tetragonal La-Ag-Ga compound LaAg6Ga2 in P4/mmm by r2SCAN meta-GGA -> N(E_F) 0.40 per eV per atom
orthorhombic yttrium cobalt boride (YCo2B6) in Immm by r2SCAN meta-GGA -> N(E_F) 0.26 per eV per atom
rhombohedral sodium neptunium tantalum nitride (Na4Np3TaN8) in R-3m by r2SCAN meta-GGA -> N(E_F) 0.13 per eV per atom
tetragonal Ca-Cu-Sn compound CaCu4Sn2 in I4/mcm by r2SCAN meta-GGA -> N(E_F) 0.28 per eV per atom